DFT results

Task: estimate the r²SCAN+U result for InGaV2O6 in C2/m.
Answer: ΔE_f -2.29 eV atom⁻¹

Task: estimate the r²SCAN+rVV10 result for Al2(CN2)3 in R-3c.
Answer: ΔE_f -0.57 eV atom⁻¹

Task: estimate the r2SCAN result for Hf2Mo2N in P4/mmm.
Answer: ΔE_f -0.80 eV atom⁻¹

Q: What does r2SCAN give for Y3Fe4Si6 in Cmmm?
A: The ΔE_f is -0.59 eV atom⁻¹.